First-principles data

- Fe4CoGa2 (#166): DFT-HSE06 calculated band gap Eg 0.00 eV